Simulation summary

Calculations on a (10-10) slab of AlFe<sub>3</sub>Sc<sub>2</sub> [P6<sub>3</sub>/mmc] (slab thickness = 8.6 Å) with r2SCAN (remark: doubtful) yield a surface energy γ of 1.83 J/m2. With r²SCAN+SOC, we obtain for a (1 0 0) slab of Pd<sub>2</sub>La<sub>2</sub>Mg<sub>3</sub> [C2/m] (slab thickness = 14.4 Å) (remark: doubtful: it includes the strain energy of another functional's geometry) a surface energy γ of 1.04 J/m2. With r2SCAN, we obtain for a (11-20) slab of In<sub>3</sub>Ni<sub>2</sub> [P-3m1] (slab thickness = 8.7 Å) a surface energy γ of 1.07 J/m2. With r2SCAN, we obtain for a (0 0 1) slab of chromium antimony trisulfide (CrSbS<sub>3</sub>) [Pnma] (slab thickness = 12.5 Å) a surface energy γ of 0.15 J/m2. With HSE03+SOC, we obtain for a (11-20) slab of PdBaGe<sub>2</sub> [R-3m] (slab thickness = 4.3 Å) (remark: doubtful: it includes the strain energy of another functional's geometry) a surface energy γ of 0.70 J/m2. Calculations on the (11-20) surface of SrCuBi [P63/mmc] (9.2 Å film) with LDA (remark: doubtful: it includes the strain energy of another functional's geometry) yield a surface energy γ of 0.81 J/m2. Calculations on a (1 0 0) slab of CuCoTi<sub>6</sub> [I4/mmm] (slab thickness = 4.2 Å) with LDA (remark: doubtful: it includes the strain energy of another functional's geometry) yield a surface energy γ of 2.09 J/m2. With LDA, we obtain for a (11-20) slab of Zn<sub>2</sub>HgMgS<sub>4</sub> [R3m] (slab thickness = 5.9 Å) (remark: doubtful: it includes the strain energy of another functional's geometry) a surface energy γ of 0.61 J/m2.